Calculated properties

At the PET-OMAD-S (machine-learned potential) level, Rb2SrCd2S4 (space group C2/m) shows a volume of 27.9 Å³ per atom.